Calculated properties

compound & space group & case & method & remark & N(E) within ~0.4 eV of E$_F$ [states/eV per atom] \\
\hline
A15 Mo3Sn & Pm-3n & Cr substituting for Mo, 1 in 24 & r2SCAN & - & 0.571 \\
Cu3SbS4 & Pmn21 & N substituting for S (site 2 of 3), 1 in 16 & r2SCAN & - & 0.307 \\
kotulskite (PdTe) & P6$_3$/mmc & neutral antisite Te on the Pd sublattice, supercell size: 32 atoms & optB88-vdW & - & 0.525 \\
HfTi2Ga2 & P4/mbm & Hg substituting for Ga, 6.25% Hg & r2SCAN & doubtful: the cells may differ in a second way, such as a distortion that only some of them made, so their differences needn't come from the stated change & 0.949 \\